First-principles data

Q: What does anisotropic Eliashberg theory in r2SCAN give for tetragonal CaPd4Ge2 [P4_2/mnm]?
A: The superconducting transition temperature from anisotropic Eliashberg theory in r2SCAN, including any correction for spin-orbit coupling is 0.4 K.

Task: estimate the anisotropic Eliashberg theory in r2SCAN result for rhombohedral ScTi4N5 [R-3m] (spin-orbit: if heavy).
Answer: superconducting transition temperature from anisotropic Eliashberg theory in r2SCAN, including any correction for spin-orbit coupling 8.6 K

Task: estimate the anisotropic Eliashberg theory in r2SCAN result for Y2GeSe [R-3m].
Answer: superconducting transition temperature from anisotropic Eliashberg theory in r2SCAN, including any correction for spin-orbit coupling 0.0 K